Ge$_{3}$Br$_{2}$I$_{4}$ [P$\bar{3}$m1, no. 164], neutral V$_\text{I}$ (site 1 of 2), 36-atom cell, from the pure elements; DFT-LDA (remark: doubtful: it includes the strain energy of another functional's geometry); defect formation energy 2.93 eV
Al$_{3}$FeCo$_{2}$Ni$_{2}$ [I4mm, no. 107], neutral V$_\text{Ni}$, 32-atom cell, from the pure elements; DFT (PBEsol); defect formation energy 1.33 eV
ScZnAlO$_{4}$ [Imma, no. 74], neutral Sc$_\text{Al}$, 28-atom cell, from the pure elements; DFT-LDA (remark: doubtful); defect formation energy -0.88 eV
Ge3Si7 [C2], neutral Ge-on-Si antisite (site 3 of 4), 30-atom cell, Ge-rich; DFT-LDA (remark: doubtful: it includes the strain energy of another functional's geometry); defect formation energy -0.01 eV
MgO2 [Pa-3], neutral Li interstitial, 24-atom cell, Mg-rich; DFT-LDA; defect formation energy 1.54 eV
LaLuRh6B4 [P6/mmm], neutral Rh vacancy, 36-atom cell, from the pure elements; MACE-MPA-0 (machine-learned potential); defect formation energy 2.82 eV
β-LAH, neutral V$_\text{Li}$, 60-atom cell, from the pure elements; DFT-LDA; defect formation energy 3.55 eV
Mo$_{2}$N (dimolybdenum nitride) [P6$_{3}$/mmc, no. 194], neutral C$_\text{i}$, 24-atom cell, Mo-rich; AM05 (remark: doubtful: it includes the strain energy of another functional's geometry); defect formation energy -0.85 eV